Simulation summary

With LDA, we obtain for a freestanding sheet of ordered NbS0.5Se1.5 (in the unit cell of Re2SSe3) (remark: doubtful) a work function φ of 5.66 eV.

With PBEsol, we obtain for a freestanding sheet of Mn2VSbTe5 (remark: doubtful) a work function φ of 4.97 eV.

Calculations on a freestanding sheet of TiSnTaS6 with PBEsol (remark: doubtful) yield a work function φ of 5.62 eV.

With PBEsol, we obtain for a freestanding sheet of HfTaSe2Te2 (in the unit cell of HfVSe2Te2) (remark: doubtful) a work function φ of 4.75 eV.